Simulation summary

Formula; Space group; Case; Method; Remark; Result
β-Si3N4(0001) (NH2: 6.0 nm⁻², NH: 6.0 nm⁻²); -; etch step (*N)2(*NH)Si(CH3) + HCl(g) → (*N)2(*NH)SiCl + CH4(g) (HCl replacing CH3), simulation cell of 1.50 nm²; HSE06-D3(BJ)//r²SCAN+rVV10; "r2SCAN+rVV10 missed its lab check on barriers; a higher saddle may lie on the way; a proton is already shared or passed in the adsorbed state; the saddle may be that of another motion"; "activation barrier (from the adsorbed state) 2.08 eV; overall barrier (largest rise from any state to a later one, desorption included) 2.08 eV"
zinc-blende ZnSe; -; Ge-for-Zn substitution, 1 × 10²⁰ neutral defects per cubic centimeter; r²SCAN + T-matrix and Boltzmann transport; this method missed its lab check; "reduction of the lattice thermal conductivity at 300 K 44 %; added thermal resistivity at 300 K 44 m K/kW"
monoclinic HfO2; -; Si–W complex (Si_Hf–W_Hf), overall spin moment 0 μB when the defect charge is +2, 1 μB when it is +1; r2SCAN; such barriers missed their lab check, and real ones can be far lower; Marcus capture barrier (electron capture at charge +2) 0.42 eV
aqueous-phase TS2 for H3O⁺ acid hydrolysis of the Si-O bond in the SiO2 model cluster Si(OSiH3)F2-OSiH3; -; "4 further explicit waters, etchant at 1 mol/L, associative path; at this point: 2 H transfers"; ωB97M-V/SMD//B3LYP-D4; -; "Si-O Wiberg bond order (bond to the leaving group) 0.47; intrinsic atomic orbital charge on the central Si 1.97 e; intrinsic atomic orbital charge on the leaving O -0.92 e"
reaction Ge(OH)F2-GeH3 + OH⁻ (Ge-Ge cleavage, aqueous, Ge cluster model); -; plus 3 explicit H2O, etchant conc. 1 M, proceeding associatively; ωB97M-V/C-PCM//B3LYP-D4; "this method missed its lab check; ωB97M-V's barriers for Ge and SiGe are far above those from measured etch rates"; "Gibbs energy barrier at 25 °C (largest rise from the reactants or any minimum reached first) 123.3 kJ/mol; log10 of the Eyring rate per bond in s⁻¹ (25 °C, 1 mol/L of etchant) -8.8"
WC; #187; interstitial N atom, minimum-energy N_C kick-out configuration, N adjacent to 1 C, C host atoms displaced from lattice sites, N from N2 gas; r²SCAN+rVV10 on rescaled r²SCAN geometries; not checked against measurements; "solution energy (without zero-point energy) 3.81 eV; solution energy (with zero-point energy from r2SCAN) 3.90 eV"
F diffusion along the Σ13 (510)[001] symmetric tilt grain boundary in bcc Mo; -; -; RPBE; the same calculation in r2SCAN missed its lab check; segregation energy from its most stable site in bulk Mo (negative if bound) -2.71 eV
adsorbed Cr monomer on clean ZrO2(-111) (monoclinic phase); -; -; transition-state theory on r²SCAN+rVV10; "this method missed its lab check on barriers; assumes that the spin changes freely along the path"; "rate per path of hopping in the easiest direction (25 °C) 140 s⁻¹; rate per path of hopping in the easiest direction (100 °C) 28000 s⁻¹; rate per path of hopping in the easiest direction (250 °C) 1.2e+07 s⁻¹; rate per path of hopping in the easiest direction (400 °C) 3.5e+08 s⁻¹"
ζ-Nb2O5; -; La-for-Nb substitution; DD-RSH-CAM; this charge state isn't settled; "distance from the La atom to its nearest neighbour, O (charge +4) 2.26 Å; displacement of the La atom from the lattice site (charge +4) 0.80 Å"
adsorbate-free Ru(0001); -; "band of the antisymmetric deformation of CH3 bonded to Ru and Si (the lower in wavenumber of 2 such; 2 modes per cell) at the reacting site before the step SiMe3* → SiMe2* + Me* (earlier: SiMe3(NMe2) dissociates at its bond to NMe2), in-plane cell area of 1.0 nm²"; rev-vdW-DF2; such values missed their lab check in r2SCAN+rVV10; harmonic wavenumber (intensity-weighted mean) 1291 cm-1
theta-Al2O3; -; Ta diffusing interstitially, path: the lowest for long-range travel along one line, charge +2; DD-r²SCAN; not checked against measurements; migration barrier 1.70 eV
In-Zn-O in the amorphous phase (In:Zn at. ratio 1:1); -; "O atom (bonded to 1 In and 3 Zn; 2.69 Å from the defect) at an O vacancy with one H 2.0 Å away (charge -1; as H on metal; the missing O was bonded to 3 In and 1 Zn; the metals nearest to the vacant site are Zn at 1.5 Å, In at 2.0 Å, In at 2.3 Å, In at 2.8 Å and In at 3.0 Å)"; r2SCAN; "not checked against measurements; a learned potential made the glass; it may ionize in a larger cell; metals trap two of the electrons, and in HSE06 such forms are almost never as stable as charge +1; without the cell's charged background, about 0.2 eV higher per unit of positive charge; with the core hole its sign may differ"; "initial-state O 1s binding-energy shift (relative to its element's mean in the defect-free film) 0.54 eV; initial-state O 1s binding-energy shift (relative to the same atom without the defect) -0.21 eV"